C₁₀H₂I₂O₂S₂ in P2₁/c, #14 by MS-PBEl -> calculated bandgap energy 1.2 eV
RuIrCo in Pmm2, #25 by DFT-r2SCAN -> unit-cell parameter a 2.675 Å, cell length b 3.690 Å, lattice parameter c 7.945 Å, ρ 14.92 g cm⁻³, mean NN distance 2.598 Å